Compound; Space group; Method; Elastic stiffness constant C33 [GPa]; Elastic stiffness constant C44 [GPa]; ν (Hill average)
tetragonal AlRu₅Ti₄; P4/mmm, tetragonal; PBEsol; 432.7; 90.83; 0.287